- H2O/2OH defect from one additional water molecule in amorphous In-Ga-Zn-O (cation composition 1:1:2), E_F = E_c, gaseous water as reference: hybrid DFT (HSE06) (remark: a learned potential made the glass; not checked against measurements, and a related check on crystals missed; without dispersion) standard deviation over near-void sites of the q = 0 formation energy, incorporated as two hydroxyl groups 0.36 eV